HSE06 on r2SCAN geometries run on a-InGaZnO4 cooled at a rate of 270 × 10¹² K/s, Zn atom (bonded to 4 O; 3.04 Å from the defect) at interstitial H (charge -1; as H on metal; nearest metals In at 1.7 Å, Zn at 3.0 Å, Ga at 3.2 Å, Zn at 3.4 Å and Zn at 3.5 Å) (remark: such values missed their lab check; a learned potential made the glass; usually not the lowest form at this charge) finished: ⁶⁷Zn NMR quadrupolar coupling parameter C_Q = -20.9 MHz